When AsPRu in No. 10 is calculated with WC, the computed gap between filled and empty levels is 0.160 eV.
When a Se dopant on an As site (SeAs) in As₂K₂Si in No. 72 (site fraction 1/12) is calculated with r2SCANh, the computed gap between filled and empty levels is 1.035 eV, the net spin moment of the cell is 1 μB and the largest spin moment on one atom is 0.252 μB.